Simulation summary

| Formula | System | Method | Remark | Result |
|---|---|---|---|---|
| CH3C(O)CHCHCHC(ads) → CH3C(O)CHCCHC(ads) + H(ads) on the Ru(0001) surface | - | harmonic transition-state theory on RPBE//rev-vdW-DF2 | - | log10(kf/s⁻¹) at 200 °C 11.3; log10(kf/s⁻¹) at 300 °C 11.7; log10(kf/s⁻¹) at 400 °C 12.0; log10 kb (s⁻¹ per site, unit coverages) at 300 °C 7.9 |
| reaction Mo((CH3)3CN)2(N(CH3)2)2* → Mo((CH3)3CN)2(CH3NCH2)(N(CH3)2)* + H* on Mo(110) precovered with 2.3 (CH3)3CN per nm² | simulation cell of 1.75 nm² in the surface plane | harmonic transition-state theory on RPBE//rev-vdW-DF2 | may be too fast, as any rise to the separated fragments isn't counted; the reactant is unbound in this method, so this means little | log10(kf/s⁻¹) at 200 °C 7.5; log10(kf/s⁻¹) at 300 °C 8.3; log10(kf/s⁻¹) at 400 °C 9.0 |
| reaction SiCH3* + H* → CH4* + Si* on Si-terminated TaSi2(10-12) | - | harmonic transition-state theory on r²SCAN+rVV10//rev-vdW-DF2 | the same calculation in rev-vdW-DF2 missed its lab check on barriers | log₁₀(k1/s⁻¹), forward step, per site with θ = 1 for each adsorbed reactant, T = 200 °C -11.5; log₁₀(k1/s⁻¹), forward step, per site with θ = 1 for each adsorbed reactant, T = 300 °C -7.1; log₁₀(k1/s⁻¹), forward step, per site with θ = 1 for each adsorbed reactant, T = 400 °C -4.1; log10 kb (s⁻¹ per site, unit coverages) at 300 °C -3.4 |
| the reaction SiI3CH2CHCH2* → CH2CHCH2* + SiI3* on Si-terminated MnP-type RhSi(011) (axes b < a < c) | - | harmonic transition-state theory on RPBE//rev-vdW-DF2 | a reactant or product has no intact minimum | log10(kf/s⁻¹) at 200 °C 3.5; log10(kf/s⁻¹) at 300 °C 5.4; log10(kf/s⁻¹) at 400 °C 6.7; log10 of the reactive sticking coefficient at 300 °C -15.0 |
| CH2C(O)CHN(CH2)CH2O(ads) → CH2N(CH2)CHC(CH2)O(ads) + O(ads) on the Cu(111) surface | - | harmonic transition-state theory on RPBE//rev-vdW-DF2 | - | log10(kf/s⁻¹) at 200 °C 6.0; log10(kf/s⁻¹) at 300 °C 7.2; log10(kf/s⁻¹) at 400 °C 8.0; log10 kb (s⁻¹ per site, unit coverages) at 300 °C 11.9 |
| CH2C(O)O(ads) → CHC(O)O(ads) + H(ads) on the Ir(111) surface | - | harmonic transition-state theory on RPBE//rev-vdW-DF2 | - | log10(kf/s⁻¹) at 200 °C 10.0; log10(kf/s⁻¹) at 300 °C 10.6; log10(kf/s⁻¹) at 400 °C 11.1; log10 kb (s⁻¹ per site, unit coverages) at 300 °C 8.3 |
| reaction AlH(CH3)2* → Al(CH3)2* + H* on Al-terminated θ-CuAl2(001) precovered with 2.2 acac per nm² | 1.83 nm² cell, acac: acetylacetonate | harmonic transition-state theory on r²SCAN+rVV10//rev-vdW-DF2 | the same calculation in rev-vdW-DF2 missed its lab check on clean surfaces' barriers; the surface itself rearranges; the layer rearranges into a lower form than its reference; the layer has a lower arrangement that the search missed; counts from the reactant's rearranged layer | log10(kf/s⁻¹) at 200 °C 9.2; log10(kf/s⁻¹) at 300 °C 10.0; log10(kf/s⁻¹) at 400 °C 10.6 |
| Langmuir–Hinshelwood reaction of H2O* with O* giving 2 OH* on Co/Si-terminated CoSi2(110) | - | harmonic transition-state theory on optB88-vdW//rev-vdW-DF2 | the same calculation in rev-vdW-DF2 missed its lab check on barriers | log₁₀(k1/s⁻¹), forward step, per site with θ = 1 for each adsorbed reactant, T = 200 °C 10.8; log₁₀(k1/s⁻¹), forward step, per site with θ = 1 for each adsorbed reactant, T = 300 °C 10.9; log₁₀(k1/s⁻¹), forward step, per site with θ = 1 for each adsorbed reactant, T = 400 °C 10.9; log10 kb (s⁻¹ per site, unit coverages) at 300 °C 10.1 |
| HI* → H* + I* on Al-terminated Al3Ti(110) | - | harmonic transition-state theory on optB88-vdW//rev-vdW-DF2 | the same calculation in rev-vdW-DF2 missed its lab check on barriers; the saddle has no imaginary mode on a rigid slab | log10(kf/s⁻¹) at 200 °C 12.4; log10(kf/s⁻¹) at 300 °C 12.3; log10(kf/s⁻¹) at 400 °C 12.3; log10 kb (s⁻¹ per site, unit coverages) at 300 °C 0.7; log10 of the reactive sticking coefficient at 300 °C -0.1 |
| splitting of surface-bound Ta(HI)(NH) into surface-bound Ta(NH) and HI on the nitrogen-terminated (10-11) face of the epsilon phase of TaN | - | harmonic transition-state theory on optB88-vdW//rev-vdW-DF2 | the same calculation in rev-vdW-DF2 missed its lab check on barriers | log10(kf/s⁻¹) at 200 °C 5.1; log10(kf/s⁻¹) at 300 °C 6.5; log10(kf/s⁻¹) at 400 °C 7.5; log10 kb (s⁻¹ per site, unit coverages) at 300 °C 4.4 |
| the reaction CHCHC* → CHC* + CH* on N/Ti-terminated TiN(100) | - | harmonic transition-state theory on r²SCAN+rVV10//rev-vdW-DF2 | the same calculation in rev-vdW-DF2 missed its lab check on barriers | log10(kf/s⁻¹) at 200 °C -6.5; log10(kf/s⁻¹) at 300 °C -3.1; log10(kf/s⁻¹) at 400 °C -0.8; log10 kb (s⁻¹ per site, unit coverages) at 300 °C 5.6 |
| CH3NHCH2CH(ads) → CH3NCH2CH(ads) + H(ads) on NiSi(111) with mixed Ni/Si termination | - | harmonic transition-state theory on optB88-vdW//rev-vdW-DF2 | the same calculation in rev-vdW-DF2 missed its lab check on barriers; the surface itself rearranges; the barrier may be far too high, as the path may not begin at the reactant's lowest pose | log10(kf/s⁻¹) at 200 °C 4.4; log10(kf/s⁻¹) at 300 °C 5.9; log10(kf/s⁻¹) at 400 °C 7.0; log10 kb (s⁻¹ per site, unit coverages) at 300 °C -0.4 |
| reaction CO* → C* + O* on Mo/Si-terminated tetragonal MoSi2(110) | - | harmonic transition-state theory on rev-vdW-DF2 | this method missed its lab check on barriers; a much lower path may exist | log10(kf/s⁻¹) at 200 °C -5.9; log10(kf/s⁻¹) at 300 °C -2.9; log10(kf/s⁻¹) at 400 °C -0.7; log10 kb (s⁻¹ per site, unit coverages) at 300 °C -5.0; log10 of the reactive sticking coefficient at 300 °C -1.2 |
| surface step [AlH2(acac)]_ads → [AlH2]_ads + [acac]_ads on the Al/Sc-terminated (111) facet of Al3Sc | acac: acetylacetonate | harmonic transition-state theory on rev-vdW-DF2 | this method missed its lab check on barriers | log10(kf/s⁻¹) at 200 °C 10.2; log10(kf/s⁻¹) at 300 °C 10.7; log10(kf/s⁻¹) at 400 °C 11.1; log10 kb (s⁻¹ per site, unit coverages) at 300 °C 9.0; log10 of the reactive sticking coefficient at 300 °C 0.0 |
| the reaction CO2* → CO* + O* on Al/Ni-terminated NiAl(110) precovered with 8.5 CO per nm² | 0.94 nm² cell | harmonic transition-state theory on rev-vdW-DF2 | this method missed its lab check on clean surfaces' barriers; the surface itself rearranges | log10(kf/s⁻¹) at 200 °C 1.0; log10(kf/s⁻¹) at 300 °C 2.7; log10(kf/s⁻¹) at 400 °C 3.9; log10 kb (s⁻¹ per site, unit coverages) at 300 °C 1.3; log10 of the unblocked reaction probability per gas-surface encounter at 300 °C (no blocking by the layer) -10.0 |
| *SiIN(CH3)2 → *SiN(CH3)2 + *I on NbSi2(10-12) (Si-terminated) | - | harmonic transition-state theory on r²SCAN+rVV10//rev-vdW-DF2 | the same calculation in rev-vdW-DF2 missed its lab check on barriers | log10(kf/s⁻¹) at 200 °C 7.5; log10(kf/s⁻¹) at 300 °C 8.5; log10(kf/s⁻¹) at 400 °C 9.2; log10 kb (s⁻¹ per site, unit coverages) at 300 °C 2.2 |
| reaction CH* → C* + H* on Si-terminated ZrSi2(021) (axes c < a < b) | - | harmonic transition-state theory on RPBE//rev-vdW-DF2 | - | log10(kf/s⁻¹) at 200 °C -3.4; log10(kf/s⁻¹) at 300 °C -0.5; log10(kf/s⁻¹) at 400 °C 1.6; log10 kb (s⁻¹ per site, unit coverages) at 300 °C 0.5 |
| the reaction SiHF* → SiH* + F* on Si-terminated C49-TiSi2(021) (axes a < c < b) | - | harmonic transition-state theory on RPBE//rev-vdW-DF2 | - | log10(kf/s⁻¹) at 200 °C 5.9; log10(kf/s⁻¹) at 300 °C 7.1; log10(kf/s⁻¹) at 400 °C 7.9; log10 kb (s⁻¹ per site, unit coverages) at 300 °C 6.0 |
| CH3NCH2(ads) → CH3NCH(ads) + H(ads) on RhAl(110) with mixed Al/Rh termination | - | harmonic transition-state theory on optB88-vdW//rev-vdW-DF2 | the same calculation in rev-vdW-DF2 missed its lab check on barriers | log10(kf/s⁻¹) at 200 °C 10.6; log10(kf/s⁻¹) at 300 °C 11.0; log10(kf/s⁻¹) at 400 °C 11.4; log10 kb (s⁻¹ per site, unit coverages) at 300 °C 7.3; log10 of the reactive sticking coefficient at 300 °C 0.0 |
| elementary step *AlH2(N(CH3)3) → *AlH2 + *N(CH3)3 on the Al termination of RuAl(100) | - | harmonic transition-state theory on RPBE//rev-vdW-DF2 | the barrier may be too low, as DFT didn't follow the whole path | log10(kf/s⁻¹) at 200 °C 6.6; log10(kf/s⁻¹) at 300 °C 7.8; log10(kf/s⁻¹) at 400 °C 8.6; log10 kb (s⁻¹ per site, unit coverages) at 300 °C 6.2 |
| the reaction CH2C(O)CHC(C)O* → CHC(O)CHC(C)O* + H* on Rh(211) | - | harmonic transition-state theory on rev-vdW-DF2 | this method missed its lab check on barriers | log10(kf/s⁻¹) at 200 °C 5.3; log10(kf/s⁻¹) at 300 °C 6.6; log10(kf/s⁻¹) at 400 °C 7.6; log10 kb (s⁻¹ per site, unit coverages) at 300 °C 6.9 |
| C2H6_ad → C2H5_ad + H_ad on PtSi (011) (Si-terminated, axes b < a < c) | - | harmonic transition-state theory on r²SCAN+rVV10//rev-vdW-DF2 | the same calculation in rev-vdW-DF2 missed its lab check on barriers | log10(kf/s⁻¹) at 200 °C 1.3; log10(kf/s⁻¹) at 300 °C 3.0; log10(kf/s⁻¹) at 400 °C 4.2; log10 kb (s⁻¹ per site, unit coverages) at 300 °C -7.8; log10 of the reactive sticking coefficient at 300 °C -8.7 |
| the reaction CH3NCH2* → CH3NCH* + H* on Al/Ir-terminated IrAl(110) | - | harmonic transition-state theory on RPBE//rev-vdW-DF2 | the saddle has no imaginary mode on a rigid slab | log10(kf/s⁻¹) at 200 °C 8.6; log10(kf/s⁻¹) at 300 °C 9.4; log10(kf/s⁻¹) at 400 °C 9.9; log10 kb (s⁻¹ per site, unit coverages) at 300 °C 2.5; log10 of the reactive sticking coefficient at 300 °C -3.8 |
| reaction Ni(CH3CH(CH3)NCHCNCH(CH3)CH3)(iPr-dad)* → Ni(iPr-dad)* + CH3CH(CH3)NCHCNCH(CH3)CH3* on Si-terminated NiSi2(111) | iPr-dad: 1,4-diisopropyl-1,4-diazabutadiene | harmonic transition-state theory on rev-vdW-DF2 | this method missed its lab check on barriers | log10(kf/s⁻¹) at 200 °C 2.3; log10(kf/s⁻¹) at 300 °C 4.1; log10(kf/s⁻¹) at 400 °C 5.4; log10 kb (s⁻¹ per site, unit coverages) at 300 °C -1.0 |